Simulation summary

When GeNb8Ta (space group R-3m) is calculated with RPA on RPBE's orbitals, for r²SCAN's lowest face, the surface energy γ (RPA) is 2.25 J m-2.